{"compound": "trigonal NaLiHfF6", "space_group": "No. 149", "method": "DFT (PBEsol)", "softest optical mode frequency at q = 0 (negative if unstable) [1/cm]": 106.0, "average high-frequency dielectric constant": 2.195, "n_∞ (orientational average)": 1.481, "extraordinary minus ordinary refractive index": 0.009}
{"compound": "La2AgZn3", "space_group": "P-6m2", "method": "DFT (PBEsol)", "softest optical mode frequency at q = 0 (negative if unstable) [1/cm]": 63.43}